DFT results

formula  symmetry  system  method  remark  result
Nb5WCN5  Cm  V_N^{×} center (site 2 of 5), 36-atom cell  HSE06  -  density of states within about 0.4 eV of the Fermi level 0.147 states/eV per atom
barium lanthanum ruthenium oxide (Ba2LaRuO6)  R-3  Ca_Ba center, 1 in 6  HSE12  not the ground state  calculated widest gap near the Fermi level 2.905 eV; calculated gap between filled and empty levels 2.905 eV; net spin moment of the cell 9 μB; largest spin moment on one atom 1.948 μB
MgHgZn2Te4  P3m1  neutral Te vacancy (next to 3 Hg and 1 Zn), 32-atom cell, from the pure elements  SevenNet-l3i5 (machine-learned potential)  -  formation energy 1.3 eV
AgAt  F-43m  (110) surface, 11.7 Å film  r2SCAN+D3(BJ)  doubtful: the cells may differ in a second way, such as a distortion that only some of them made, so their differences needn't come from the stated change  electron affinity 4.6 eV
BaZn2O3  Immm  In substituting for Zn, 25% In  HSE06  -  calculated widest gap near the Fermi level 2.064 eV; calculated gap between filled and empty levels 0.000 eV
lead cadmium tin telluride (Pb3CdSnTe5)  Cm  (010) surface plane, 9.0 Å film  vdW-DF2  doubtful: it includes the strain energy of another functional's geometry  surface energy 0.2 J/m²
intermetallic CoNi2Cu5  R3m  -  PBEsol  without LO-TO splitting  highest zone-center phonon 295 cm⁻¹
nickel zinc carbide (Ni6Zn2C)  Fm-3m  -  PET-OMat-S (machine-learned potential)  -  longitudinal speed of sound in a polycrystal 5.773 km/s; transverse speed of sound in a polycrystal 3.015 km/s; elastic Debye temperature 454.3 K
orthorhombic magnesium germanium nitride  -  Be_Ge center, 1 in 8  MS2  -  net spin moment of the cell 2 μB; largest spin moment on one atom 0.335 μB
intermetallic Au8In3  C2/m  Sn_In center (next to 11 Au and 1 In), 1 in 9  r2SCAN+SOC  doubtful: it includes the strain energy of another functional's geometry  substitution energy 0.6 eV
calcium bismuth fluoride (Ca2BiF)  P4/nmm  (100) surface plane, 11.6 Å film  HSE06  -  mean distance to the nearest neighbour 2.556 Å; distance between the film's outermost nuclei 9.899 Å; shortest distance between two atoms 2.277 Å
HfS3  P21/m  Zn substituting for Hf, 1 in 12  rVV10  -  substitution energy 5.2 eV